Task: estimate the r2SCAN+U result for Gd3MoO7 in Pnma.
Answer: mean electron mass 2.90 m_e